Calculations on ferroelectric orthorhombic (Pca2_1) Hf0.5Zr0.5O2(111) sandwiched between short-circuited Rh(111) electrodes (6 cation planes thick, ordered alloy, fcc Rh strained to fit the film, abrupt single-domain model, polarization counted from cubic fluorite, with 1/2 F added for each outermost cation at its top interface, polarized away from the top interface) with PBEsol on r2SCAN+rVV10 geometries (remark: not checked against measurements; includes any change in the interface's reconstruction) yield an energy change from the stoichiometric interface (relative to F2 at 0 K, uncorrected) of -2.80 eV per F added.
Calculations on a short-circuited Ru(0001)/ZrO2(111)/Ru(0001) capacitor with a polar Pca2_1 film (6 cation planes thick, hcp Ru strained to fit the film, abrupt single-domain model, polarization counted from cubic fluorite, with 1/2 F added for each outermost cation at its top interface, polarized toward the top interface) with r2SCAN+rVV10 (remark: not checked against measurements; the film became distorted at an interface; includes any change in the interface's reconstruction) yield an energy change from the stoichiometric interface (relative to F2 at 0 K, uncorrected) of -3.91 eV per F added.